Q: What does r2SCAN+rVV10 give for the (10-14) Ge24KMoSn6Te32 surface (R3m) (remark: perhaps lowered by a distortion)?
A: The specific surface energy is 0.33 J m⁻².

Task: estimate the r²SCAN result for CsZnScTe3 (Cmcm).
Answer: formation energy from the elements -1.21 eV per atom